Within r2SCAN shifted to the HSE06 gap, dolomite-type SrSn(BO3)2 [No. 148] is found to have a refractive index at 589 nm (across c) of 1.74 and a refractive index at 589 nm (along c) of 1.67.
Sc3Ti [No. 194] was studied in DFT-r2SCAN, where its absorption of a small sphere in water (400 to 700 nm) equals 16 μm²/μm³ and its absorption of a small sphere in water (700 to 1350 nm) equals 5.1 μm²/μm³.
CaMgIn3 [No. 119] was studied in DFT-r2SCAN, where its resistivity times mean free path along worst axis equals 43.0 ×10⁻¹⁶ Ω m².
Within DFT-r2SCAN, K2Na3H5 [No. 12] is found to have an electron mass (at 10° from a) of 0.35 m_e and an electron mass (across that direction) of 0.91 m_e.